Computed values

With HSE06, we obtain for NaTiS2 (P-3m1) (at 10 GPa) a calculated band gap of 0.00 eV.
With r2SCAN, we obtain for cubic CoCuNiW (F4̄3m, #216) (lattice fixed to that of WRhCoCu) (remark: doubtful) an electronic density of states near the Fermi level (within about 0.2 eV) of 0.359 states/eV per atom and a maximum site-projected spin moment of 1.601 μB.
Calculations on hexagonal AlPdSr (P6̄2m, #189) with AM05 yield an average volume per atom of 21.8 Å³/atom.
Calculations on Nb3TaMo4 (P4/mmm) with PBEsol yield an enthalpy of formation of -0.14 eV atom⁻¹.